DFT results

Compound  Space group  Theory  ⟨ρλ⟩ (orientational average) [10⁻¹⁶ Ω m²]  in-plane ρλ product [10⁻¹⁶ Ω m²]  c-axis resistivity–mean free path product [10⁻¹⁶ Ω m²]  Hill-averaged Poisson ratio  Speed of sound (longitudinal, polycrystalline) [km/s]  v_t (polycrystal) [km/s]
NiCuGa  P3m1  r2SCAN meta-GGA  8.649  8.573  8.805  0.361  4.891  2.281
rhombohedral VTaC2  #160  DFT (PBEsol)  11.09  10.33  13.03  0.354  6.083  2.895
rhombohedral TaTiGe2  #166  DFT (PBEsol)  13.37  12.73  14.87  0.333  4.820  2.411
TiAgAl2  P4/mmm  DFT (PBEsol)  13.66  16.58  10.11  0.269  6.111  3.437
TiTaN2  P-3m1  DFT (PBEsol)  9.278  7.853  14.57  0.220  7.552  4.527
WMoC  R3m  DFT (PBEsol)  8.293  7.287  11.45  0.306  6.195  3.274
tetragonal Mo2Ti  #139  DFT (PBEsol)  7.448  6.001  14.39  0.305  6.227  3.299